Calculated properties

* CaAgBr4 (I4/mcm): SevenNet-l3i5 (machine-learned potential) heat of formation -1.2 eV atom⁻¹
* CdI2-type hafnium(IV) sulfide: rev-vdW-DF2 effective mass of electrons 0.56 m_0